First-principles data

Crystal & System & Theory & Remark & Result \\
\hline
reaction RhCl(CO)$_{2}$* + H* → Rh(CO)$_{2}$* + HCl* on the Al/Rh-terminated RhAl(110) surface & - & RPBE//rev-vdW-DF2 & this method puts whole depositions too far uphill & ΔE of reaction with adsorbates at infinite separation 0.43 eV \\
In-Ga-Zn oxide (amorphous, 1:1:2 metal atomic ratio) & Zn atom (neighbours O at 1.93, 2.02, 2.02 and 2.03 Å; nearest metal Zn at 2.93 Å; 3.92 Å from the defect) at interstitial H (charge +1; as a hydroxyl; nearest metals Zn at 2.3 Å, In at 2.5 Å, Zn at 2.6 Å, In at 2.7 Å and Zn at 3.2 Å) & r2SCAN meta-GGA & such values missed their lab check; a learned potential made the glass & C_Q(⁶⁷Zn) 17.0 MHz; quadrupolar asymmetry 0.60 \\
Ru(dmbd)(CO)$_{2}$* on a-Al$_{2}$O$_{3}$ (7.2 OH per nm²), formed via Ru(dmbd)(CO)$_{3}$ → Ru(dmbd)(CO)$_{2}$* + CO & reaction Ru(dmbd)(CO)2* + H2 → Ru(dmbd)(CO)(H2)* + CO (with the co-reactant's H-H bond parted), lateral cell area: 1.11 nm² & optB88-vdW//r2SCAN+rVV10 & not checked against measurements; one patch of a glass that a learned potential made; the slab has a lower form & activation energy E$_{a}$ referenced to the adsorbed state 1.65 eV; E$_{TS}$ − E(separated reactants) 1.51 eV; ΔE$_{rxn}$ (separated reactants → adsorbed products) 1.05 eV; ΔE$_{r}$ for non-interacting reactants going to non-interacting products 1.44 eV; by-product desorption energy 0.39 eV \\
gaseous MoF2Cl3 & name: trichlorodifluoromolybdenum & ωB97M-V without VV10//ωB97X-D3(BJ) & not checked against measurements & α$_{iso}$ (static, electronic) 13.6 Å³ \\
amorphous SiO2 with 4.1 OH per nm² & reaction O-[C6H15Si]* + MoCl5 → O-MoCl4* + [C6H15Si]Cl at a full inhibitor layer of butyl(dimethylamino)dimethylsilane (bound by SiMe2(nBu)(NMe2) + H* → SiC6H15* + C2H7N; 2.1 per nm²), less one molecule per cell,, 1.45 nm² cell, gas at 10 Pa & transition-state theory on rev-vdW-DF2//r2SCAN+rVV10 & not checked against measurements; one patch of a glass that a learned potential made; the slab has a lower form; with estimated vibrations & log10(net TOF / s⁻¹) at 250 °C, without competing reactions -15.1; log10(net TOF / s⁻¹) at 400 °C, without competing reactions -12.0; log10(net TOF / s⁻¹) at 550 °C, without competing reactions -10.0 \\
H$_{2}$S(ads) on surface-fluorinated monoclinic-phase HfO$_{2}$($\bar{1}$11) with 18.3 F per 100 Å² & adsorbed without dissociation, 0.76/nm² & rev-vdW-DF2//r2SCAN+rVV10 & not checked against measurements; the surface is metastable, as it has a lower form; a bond of the surface opens & ΔE$_{ads}$ (negative means binding) -0.52 eV \\
loss of Br⁻ from POBr$_{3}$ on gas-phase electron attachment to leave neutral POBr$_{2}$ & - & PBE0-D3(BJ)//ωB97X-D3(BJ) & not checked against measurements & reaction threshold energy from thermochemistry at 0 K -0.47 eV \\
gas-phase dissociative electron attachment e⁻ + SnMe3(NHMe) → SnMe3 + NHMe⁻ & - & r2SCAN-D4//ωB97X-D3(BJ) & not checked against measurements & reaction threshold energy from thermochemistry at 0 K 2.44 eV \\
a-SiCN:H with 39 at.% H (modeled as Si$_{36}$N$_{22}$C$_{28}$H$_{54}$) & reaction Si-C + HF → Si-F + H-C of one molecule with one Si-C bond, at one 1.91 Å bond picked as typical, with the attacked Si bonded to 1 N and 3 C, and the leaving C to 4 Si at angles of 99°, 102° and 108° to the bond, at the transition state & r2SCAN+rVV10 & the glass is a bond-switching model & imaginary vibrational frequency with the remaining glass atoms frozen 510 1/cm; Si–C distance for the scissile bond (attacked to departing atom) 2.32 Å; Si(attacked)–F(molecule) distance 2.11 Å; internuclear distance r from the transferred H to the F of the attacking molecule 1.25 Å; d(C_leaving–H_transferred) 1.28 Å \\
B-substituted wurtzite AlN (2.08% cation-site substitution) & unstressed, one Al$_{47}$BN$_{48}$ SQS, uniform polarity inversion across the flat-layer hexagonal state & r2SCAN+rVV10 & - & cell volume per cation at the saddle point 19.37 Å³; c/a ratio at the transition state 1.297; calculated VBM–CBM gap (at the transition state) 3.78 eV \\
parallel bilayer of GaS on H-MoTe2 midway between AbA BccB and AbA CaaC stacking & registry given bottom first, anions in caps, strained to a shared lattice constant a & DFT-LDA & not checked against measurements & energy relative to AbA BccB stacking 24.99 meV per unit cell; interlayer gap Δz between the interfacial atomic planes 3.346 Å; ΔV (top vacuum − bottom vacuum) 4.1 mV \\
reaction NiF$_{2}$(g) + e⁻ → NiF⁺(g) + F⁻(g) + e⁻ & - & ωB97M-V//ωB97X-D3(BJ) & not checked against measurements & reaction threshold energy from thermochemistry at 0 K 10.91 eV \\
a-Si$_{3}$N$_{4}$ with 4.3 NH$_{2}$/nm² and 4.3 NH/nm² & HfCl4 adsorbed on a full inhibitor layer of acetic acid (bound by AcOH + NH2* → C2H3O2* + NH3; 4.3 per nm²), less one molecule per cell,, lateral cell area 1.16 nm², under 10 Pa of gas & transition-state theory on r2SCAN+rVV10 & not checked against measurements; one patch of a glass that a learned potential made; the slab has a lower form; with estimated vibrations & log10 of the equilibrium fractional coverage of the molecular (non-dissociated) precursor state at 250 °C, ignoring its reactions 0.0 \\
reaction Mo((CH3)3CN)(N(CH3)2)* → Mo((CH3)3CN)* + N(CH3)2* on Si-terminated Mo5Si3(110) & - & harmonic transition-state theory on rev-vdW-DF2 & this method missed its lab check on barriers; the barrier may be too low, as DFT didn't follow the whole path & log10 of the reverse rate constant in s⁻¹ at 300 °C, per site at unit coverages 4.5 \\
gaseous ZnCl(iPr-amd) & iPr-amd: N,N'-diisopropylacetamidinato & PBE0-D3(BJ) & - & μ 5.52 D; ε$_{HOMO}$ -6.18 eV; calculated ΔE$_{HOMO}$-LUMO 5.71 eV; E$_{ZPE}$ 644.0 kJ mol⁻¹; standard molar entropy at 298 K 539 J/(mol K); strongest IR band position (harmonic) 1567 1/cm \\
aqueous cleavage of the In-O bond of In(OH)2(H2O)-OGa(OH)2(H2O) (a cluster model of an oxide of In, Ga, Zn or Sn, such as IGZO or ITO) by HF & plus 3 explicit H2O, etchant conc. 1 M, route beginning with attachment of the incoming group to the metal & LC-ωPBE-D3(BJ)/SMD//B3LYP-D4 & this method missed its lab check; includes the metal's uptake of water; the metal may hold too few waters; forms with a further bridge, which can be much lower, were left out & complexation free energy at 25 °C (reactant complex minus separated reactants) -63.1 kJ mol⁻¹; free energy of activation for step 1 (In-O bond rupture with In-F bond formation) relative to the separate reactants at 25 °C -23.8 kJ mol⁻¹; Gibbs free energy of the intermediate (bond intact, new non-water ligand on the metal) relative to the separated reactants at 25 °C -70.8 kJ mol⁻¹; Gibbs energy of the In–O cleavage transition state (TS2) at 25 °C measured from the reactants at infinite separation -33.3 kJ mol⁻¹; ΔG of the product complex vs. separated reactants (25 °C) -50.0 kJ mol⁻¹ \\
gas-phase reaction SeH(NH2) → SeH + NH2 & - & a collision-limit estimate on r2SCAN-D4//PBE0-D3(BJ) & not checked against measurements & log10 of an upper bound on the high-pressure rate constant in s⁻¹ at 200 °C -7.1; log10 of an upper bound on the high-pressure rate constant in s⁻¹ at 300 °C -2.9; log10 of an upper bound on the high-pressure rate constant in s⁻¹ at 400 °C 0.1 \\
reaction Ru(O$_{2}$CH)$_{2}$(g) + e⁻ → Ru(O$_{2}$CH)⁺(g) + O$_{2}$CH⁻(g) + e⁻ & - & PBE0-D3(BJ)//ωB97X-D3(BJ) & not checked against measurements & reaction threshold energy from thermochemistry at 0 K 8.83 eV \\
Si-N cleavage reaction in the SiN_x wet etch by aqueous H$_{3}$PO$_{4}$ (model cluster Si(NH$_{2}$)$_{2}$F-NHSiH$_{3}$) & with 3 extra explicit water molecules and 1 M etchant, via an associative route & ωB97M-V/C-PCM//B3LYP-D4 & this method missed its lab check; the change with temperature is unreliable; probably overstates the barrier, as another protonated group would leave first; ωB97M-V's Si-N barriers are far below those from measured etch rates & per-bond log10 TST rate (rate in s⁻¹) for 1 M etchant at T = 80 °C 8.1; per-bond log10 TST rate (rate in s⁻¹) for 1 M etchant at T = 160 °C 7.9 \\
gas-phase reaction Al(C2H5)2(dmap) → Al(dmap) + CH3CH2CH2CH3 & dmap: 1-dimethylamino-2-propoxide & RPBE//PBE0-D3(BJ) & not checked against measurements & heat of reaction, ΔH, at 298 K 81.0 kJ mol⁻¹ \\
one Ta atom on a free-standing pristine WS$_{2}$ monolayer with the trigonal prismatic 1H structure & at the relaxed adatom position & r2SCAN+rVV10 & this method missed its lab check & absolute out-of-plane displacement from the sheet mid-plane 3.05 Å \\
monoclinic (P21/c) HfO2 with uncompensated vacancies on 1.56% of the O sites & clamped to the polar phase's (001) plane at +2% biaxial strain, in its own lowest orientation, Hf32O63 cell & r2SCAN+rVV10 & not checked against measurements & mean static k value at fixed strain 17.3; strain-clamped static permittivity along the film normal, with both the long axis and the twofold axis in the plane of the film 19.8; ε$_{∞}$ (mean) 4.70; minimum principal static dielectric constant (clamped, constant strain) 14.4; middle eigenvalue of the static dielectric tensor at fixed strain 17.4; largest principal static dielectric constant at fixed strain 19.9 \\
single Ru adatom on the Co_0.75In_0.25 top layer of Co(0001) & - & transition-state theory on r2SCAN+rVV10 with RPBE's prefactor & not checked against measurements; the adatom is metastable, as it's lower once it enters or rearranges the surface; the added element's arrangement is assumed & Γ$_{hop}$ per path in the easiest direction at 25 °C 1.3e-06 s⁻¹; Γ$_{hop}$ per path in the easiest direction at 100 °C 0.0061 s⁻¹; Γ$_{hop}$ per path in the easiest direction at 250 °C 95 s⁻¹; Γ$_{hop}$ per path in the easiest direction at 400 °C 20000 s⁻¹ \\
gas-phase dissociative electron attachment e⁻ + MoCl(OEt) → Mo(OEt) + Cl⁻ & - & B2GP-PLYP-D3(BJ)//ωB97X-D3(BJ) & not checked against measurements & reaction threshold energy from thermochemistry at 0 K 0.88 eV \\